Calculated properties

Task: estimate the PET-OMat-S (machine-learned potential) result for the (110) surface of TiV2Mo (F-43m) (6.5 Å film).
Answer: E_surf 2.1 J/m²